Calculated properties

DFT-HSE06 run on NaNbS₆ (space group Cc, no. 9) finished: computed bandgap = 2.5 eV
r²SCAN+rVV10 run on AuAlSe₂ (space group R3̄m, no. 166) finished: magnetic moment = 0.0 Bohr magnetons per atom
DFT-HSE06 run on skutterudite CoAs₃ (space group Im3̄, no. 204) finished: computed bandgap = 0.6 eV [observed: band gap = 0.25 eV (thermal gap, approximate)]
r²SCAN+rVV10 run on AuAsTe (space group P213) finished: magnetic moment = 0.0 Bohr magnetons per atom
r²SCAN+U run on ZnFe₂GeO₆ (space group R3, no. 146) finished: magnetic moment = 0.0 Bohr magnetons per atom
DFT-r2SCAN run on Zr₂Al₄C₅ (space group R3̄m, no. 166) finished: E_form = -0.5 eV per atom
DFT-PBEsol run on TaNb₆Bi (space group Pm3̄, no. 200) finished: Allen–Dynes logarithmic average frequency = 17.9 meV, defect-free London length λ_L = 108 nm, coherence length ξ of the defect-free superconductor = 2357 nm, λ_ep⟨(ħω)²⟩ = 147 meV²
DFT-r2SCAN run on PbZn₁₉Sn₂S₁₉ (space group P3m1, no. 156) finished: magnetic moment = 0.0 Bohr magnetons per atom
DFT-r2SCAN run on HfNiGe (space group Pnma, no. 62), treated as non-magnetic finished: E_form = -0.8 eV per atom
PBEsol, for the best-conducting or the mean polarisation run on SrCd4Al (space group Cmmm), wavelength: 532, thickness: 10 finished: energy ħω_pl of the lowest plasma resonance (highest-conductivity or mean polarisation) = 8.48 eV
DFT-r2SCAN run on Na₂ThF₆ (space group Immm, no. 71) finished: magnetic moment = 0.0 Bohr magnetons per atom
DFT-r2SCAN run on ScGaP₂ (space group R3m, no. 160) finished: computed bandgap = 0.2 eV
the Bethe-Salpeter equation (on r²SCAN's bands) run on CsRbHfO3 (space group Cmcm) finished: total oscillator strength per unit volume of the lowest-energy bright exciton = 0.42 per nm³, singlet–triplet energy gap ΔE_ST = 52.1 meV, polarization-maximized oscillator strength of the lowest bright excitonic transition = 1.3 per nm³, S_1 exciton binding energy (BSE) = 0.605 eV, energy offset ΔE of the lowest optically bright exciton from the lowest singlet state = 378 meV, splitting between the lowest singlet and the first non-dark singlet = 13 meV
DFT-r2SCAN run on Ag₅Te₂Br (space group Pnma, no. 62) finished: computed direct gap E_g^dir = 0.41 eV
a fit to the RPA's screening (on r²SCAN's bands) run on Ba₂ZnSb₂ (space group Ibam, no. 72) finished: screening wave vector = 1.14 Å⁻¹
r²SCAN+rVV10 run on Ba2HgBi (space group Fm-3m) finished: E_form = -0.9 eV per atom
PBEsol with the coupling to phonons run on Li₄GaGe₃ (space group P4/mmm, no. 123) finished: electronic specific heat coefficient γ = 8.87 mJ/(mol K²)
DFT-r2SCAN run on Li₂PbZrF₈ (space group I4̄, no. 82) finished: K_0 = 75 GPa
DFT-r2SCAN run on TiVH₂ (space group P2/m, no. 10) finished: volume per atom = 9 A^3/atom
DFT-r2SCAN run on FeSnSe₂ (space group Pmmn, no. 59) finished: magnetic moment = 0.0 Bohr magnetons per atom
DFT-r2SCAN run on MoBe₄C₃ (space group R3̄m, no. 166) finished: magnetic moment = 0.0 Bohr magnetons per atom
DFT-r2SCAN run on TcRu2RhB6 (space group P3m1) finished: volume per atom = 9 A^3/atom
DFT-r2SCAN run on LuSF (space group P2₁3, no. 198) finished: D_calc = 7.03 g/cc, energy relative to competing phases = 25 meV/atom, atomization energy per atom = 5.94 eV per atom [observed: LuSF (hexagonal β, P63/mmc): density = 6.73 g/cm³ (X-ray density)]
G0W0 with the Wannier-Mott model (from r²SCAN) run on Mg₃Si₂Te₆ (space group P3̄1c, no. 163) (remark: with the binding by the Wannier-Mott model) finished: computed optical band gap (G0W0-BSE) = 2.45 eV